formula & symmetry & method & result \\
\hline
CuGeF$_{5}$ & #71 & r²SCAN shifted to the HSE06 gap & RI (long-wavelength limit) 1.88; ion-clamped dielectric constant 3.52; refractive index at 589 nm 1.51; Δn(λ → ∞) 0.202; birefringence Δn at 589 nm 0.543; threshold energy for direct absorption of 1 per micrometer 1.56 eV \\
SrZrO$_{3}$ & #148 & r²SCAN shifted to the HSE06 gap & RI (long-wavelength limit) 1.91; ion-clamped dielectric constant 3.63; refractive index at 589 nm 1.94; Δn(λ → ∞) 0.052; birefringence Δn at 589 nm 0.056; V-number 42 \\
AgScHfS$_{4}$ & #74 & r²SCAN shifted to the HSE06 gap & RI (long-wavelength limit) 2.71; ion-clamped dielectric constant 7.33; refractive index at 589 nm 3.00; Δn(λ → ∞) 0.027; birefringence Δn at 589 nm 0.030; threshold energy for direct absorption of 1 per micrometer 1.73 eV \\
HfVO$_{4}$ & #109 & r²SCAN+U shifted to the HSE06 gap & RI (long-wavelength limit) 2.30; ion-clamped dielectric constant 5.31; refractive index at 589 nm 2.42; Δn(λ → ∞) 0.035; birefringence Δn at 589 nm 0.054; threshold energy for direct absorption of 1 per micrometer 2.60 eV \\
CH$_{4}$N$_{5}$Cl & #9 & r²SCAN+rVV10 shifted to the HSE06 gap & RI (long-wavelength limit) 1.72; ion-clamped dielectric constant 2.95; refractive index at 589 nm 1.75; Δn(λ → ∞) 0.473; birefringence Δn at 589 nm 0.512; V-number 30 \\
C₇H₄AgBrO₃ & #14 & r²SCAN+rVV10 shifted to the HSE06 gap & RI (long-wavelength limit) 1.90; ion-clamped dielectric constant 3.59; refractive index at 589 nm 1.96; Δn(λ → ∞) 0.342; birefringence Δn at 589 nm 0.384; V-number 19 \\
Lu$_{2}$ZrO$_{5}$ & #63 & r²SCAN shifted to the HSE06 gap & RI (long-wavelength limit) 1.89; ion-clamped dielectric constant 3.56; refractive index at 589 nm 1.92; Δn(λ → ∞) 0.040; birefringence Δn at 589 nm 0.042; V-number 47 \\
K$_{2}$PoTeO$_{6}$ & #225 & r²SCAN shifted to the HSE06 gap + SOC & RI (long-wavelength limit) 2.22; ion-clamped dielectric constant 4.92; refractive index at 589 nm 2.37; threshold energy for direct absorption of 1 per micrometer 3.14 eV; calculated absorption onset energy minus bandgap 1.41 eV; threshold energy for direct absorption of 10 per micrometer 3.38 eV \\
Li$_{2}$ScBr$_{5}$ & #8 & r²SCAN+rVV10 shifted to the HSE06 gap & RI (long-wavelength limit) 1.71; ion-clamped dielectric constant 2.93; refractive index at 589 nm 1.75; Δn(λ → ∞) 0.040; birefringence Δn at 589 nm 0.045; V-number 26 \\
C$_{30}$H$_{26}$MnN$_{4}$O$_{4}$S$_{2}$ & #2 & r²SCAN+rVV10 shifted to the HSE06 gap & RI (long-wavelength limit) 1.86; ion-clamped dielectric constant 3.45; refractive index at 589 nm 1.94; Δn(λ → ∞) 0.349; birefringence Δn at 589 nm 0.447; threshold energy for direct absorption of 1 per micrometer 3.26 eV \\
C26H24Cl6Ga2P2 & P-1 & r²SCAN+rVV10 shifted to the HSE06 gap & RI (long-wavelength limit) 1.79; ion-clamped dielectric constant 3.19; refractive index at 589 nm 1.83; Δn(λ → ∞) 0.168; birefringence Δn at 589 nm 0.189; V-number 24 \\
Cs2WI2Cl4 & I4/mmm & r²SCAN+U+rVV10 shifted to the HSE06 gap & RI (long-wavelength limit) 1.99; ion-clamped dielectric constant 3.95; refractive index at 589 nm 2.09; Δn(λ → ∞) 0.100; birefringence Δn at 589 nm 0.128; threshold energy for direct absorption of 1 per micrometer 3.31 eV \\
orthorhombic BeSiN$_{2}$ & #33 & r²SCAN shifted to the HSE06 gap & RI (long-wavelength limit) 2.02; ion-clamped dielectric constant 4.09; refractive index at 589 nm 2.05; Δn(λ → ∞) 0.033; birefringence Δn at 589 nm 0.036; V-number 59 \\
HfZrSi$_{2}$O$_{8}$ & #119 & r²SCAN shifted to the HSE06 gap & RI (long-wavelength limit) 1.88; ion-clamped dielectric constant 3.52; refractive index at 589 nm 1.90; Δn(λ → ∞) 0.055; birefringence Δn at 589 nm 0.056; V-number 56 \\
V$_{4}$O$_{3}$F$_{9}$ & #1 & r²SCAN+U shifted to the HSE06 gap & RI (long-wavelength limit) 1.92; ion-clamped dielectric constant 3.70; refractive index at 589 nm 2.09; Δn(λ → ∞) 0.295; birefringence Δn at 589 nm 0.451; threshold energy for direct absorption of 1 per micrometer 2.56 eV \\
Na4Pm3SmS8 & R-3m & r²SCAN shifted to the HSE06 gap & RI (long-wavelength limit) 2.24; ion-clamped dielectric constant 5.02; refractive index at 589 nm 2.36; Δn(λ → ∞) 0.123; birefringence Δn at 589 nm 0.153; V-number 14 \\
KCuZnS2 & Cmme & r²SCAN shifted to the HSE06 gap & RI (long-wavelength limit) 2.16; ion-clamped dielectric constant 4.65; refractive index at 589 nm 2.25; Δn(λ → ∞) 0.096; birefringence Δn at 589 nm 0.129; V-number 17 \\
Fr$_{2}$Li$_{2}$HfTe$_{4}$ & #21 & r²SCAN+rVV10 shifted to the HSE06 gap & RI (long-wavelength limit) 2.24; ion-clamped dielectric constant 5.00; refractive index at 589 nm 2.41; Δn(λ → ∞) 0.007; birefringence Δn at 589 nm 0.018; threshold energy for direct absorption of 1 per micrometer 3.13 eV \\
Rb2KTiCl6 & Immm & r²SCAN+U+rVV10 shifted to the HSE06 gap & RI (long-wavelength limit) 1.66; ion-clamped dielectric constant 2.76; refractive index at 589 nm 1.69; Δn(λ → ∞) 0.014; birefringence Δn at 589 nm 0.016; threshold energy for direct absorption of 1 per micrometer 2.90 eV \\
Zr2FePdBi2 & I-42d & r²SCAN shifted to the HSE06 gap & RI (long-wavelength limit) 4.38; ion-clamped dielectric constant 19.2; refractive index at 589 nm 5.82; Δn(λ → ∞) 0.007; birefringence Δn at 589 nm 0.175; threshold energy for direct absorption of 1 per micrometer 1.65 eV \\
Sr$_{6}$CaHf(BO$_{3}$)$_{6}$ & #148 & r²SCAN shifted to the HSE06 gap & RI (long-wavelength limit) 1.72; ion-clamped dielectric constant 2.95; refractive index at 589 nm 1.73; Δn(λ → ∞) 0.008; birefringence Δn at 589 nm 0.008; V-number 61 \\
CuMnCl$_{6}$ & #12 & r²SCAN+U+rVV10 shifted to the HSE06 gap & RI (long-wavelength limit) 2.19; ion-clamped dielectric constant 4.81; refractive index at 589 nm 2.53; Δn(λ → ∞) 0.246; birefringence Δn at 589 nm 0.489; threshold energy for direct absorption of 1 per micrometer 1.81 eV \\
C$_{14}$H$_{18}$Cl$_{4}$MoN$_{2}$ & #12 & r²SCAN+rVV10 shifted to the HSE06 gap & RI (long-wavelength limit) 1.84; ion-clamped dielectric constant 3.39; refractive index at 589 nm 1.89; Δn(λ → ∞) 0.165; birefringence Δn at 589 nm 0.158; threshold energy for direct absorption of 1 per micrometer 3.43 eV \\
Ag$_{2}$ZnF$_{8}$ & #14 & r²SCAN shifted to the HSE06 gap & RI (long-wavelength limit) 1.85; ion-clamped dielectric constant 3.43; refractive index at 589 nm 1.95; Δn(λ → ∞) 0.457; birefringence Δn at 589 nm 0.551; V-number 10 \\
BiAmO$_{2}$Cl$_{2}$ & #99 & r²SCAN shifted to the HSE06 gap & RI (long-wavelength limit) 2.10; ion-clamped dielectric constant 4.42; refractive index at 589 nm 2.16; Δn(λ → ∞) 0.094; birefringence Δn at 589 nm 0.115; threshold energy for direct absorption of 1 per micrometer 2.78 eV \\
Ba$_{2}$ZnV$_{2}$O$_{8}$ & #14 & r²SCAN shifted to the HSE06 gap & RI (long-wavelength limit) 1.94; ion-clamped dielectric constant 3.75; refractive index at 589 nm 1.98; Δn(λ → ∞) 0.023; birefringence Δn at 589 nm 0.026; V-number 31 \\
C24H20N2O10 & P1 & r²SCAN+rVV10 shifted to the HSE06 gap & RI (long-wavelength limit) 1.79; ion-clamped dielectric constant 3.20; refractive index at 589 nm 1.86; Δn(λ → ∞) 0.488; birefringence Δn at 589 nm 0.584; V-number 14 \\
BaCe2CoN4 & Cmcm & r²SCAN shifted to the HSE06 gap & RI (long-wavelength limit) 3.16; ion-clamped dielectric constant 9.97; refractive index at 589 nm 3.83; Δn(λ → ∞) 0.255; birefringence Δn at 589 nm 0.746; threshold energy for direct absorption of 1 per micrometer 1.52 eV \\
Lu2FeS4 & Fd-3m & r²SCAN shifted to the HSE06 gap & RI (long-wavelength limit) 2.29; ion-clamped dielectric constant 5.23; refractive index at 589 nm 2.38; threshold energy for direct absorption of 1 per micrometer 2.99 eV; calculated absorption onset energy minus bandgap 0.95 eV; threshold energy for direct absorption of 10 per micrometer 4.30 eV \\
Hf3GeO8 & P-43m & r²SCAN shifted to the HSE06 gap & RI (long-wavelength limit) 2.06; ion-clamped dielectric constant 4.24; refractive index at 589 nm 2.09; V-number 52; threshold energy for direct absorption of 1 per micrometer 6.16 eV; calculated absorption onset energy minus bandgap 0.06 eV \\
RbNaSO$_{4}$ & #11 & r²SCAN shifted to the HSE06 gap & RI (long-wavelength limit) 1.54; ion-clamped dielectric constant 2.36; refractive index at 589 nm 1.55; Δn(λ → ∞) 0.006; birefringence Δn at 589 nm 0.006; V-number 84 \\
Ba3Y2F12 & P4/mbm & r²SCAN shifted to the HSE06 gap & RI (long-wavelength limit) 1.54; ion-clamped dielectric constant 2.36; refractive index at 589 nm 1.55; Δn(λ → ∞) 0.010; birefringence Δn at 589 nm 0.010; V-number 96 \\